{"formula": "MgSnF6", "sg": "R-3", "case": "Bi replacing Sn, 1 in every 4 substituted", "xc": "HLE16", "remark": "doubtful: differences from other cells or methods may come from unequal k-meshes, smearings or other settings", "largest local spin magnetic moment μ_spin [Bohr magnetons]": 0.264}
{"formula": "Sr2Cu4GeAs3", "sg": "P-4m2", "case": "neutral Sr vacancy, 30-atom supercell", "xc": "DFT-PBEsol", "D(E) averaged from about 0.4 eV below to about 0.4 eV above EF [states/eV per atom]": 0.354}
{"formula": "SnSi3CGe3", "sg": "Pm", "case": "Bi replacing Ge (site 3 of 6), 1 in every 12 substituted", "xc": "DFT-r2SCAN", "cell length a [Å]": 7.750, "length of lattice vector b [Å]": 3.878, "unit cell dimension c [Å]": 11.43, "average distance from the dopant site to its 4 nearest neighbors [Å]": 2.687, "atomic volume change ΔΩ/Ω0 [%]": 2.450}
{"formula": "HfSnSSe3", "sg": "Pm", "case": "sheet, 1 layer", "xc": "HSE06+D3(BJ)", "remark": "doubtful: it includes the strain energy of another functional's geometry", "heat of formation [eV per atom]": -0.86}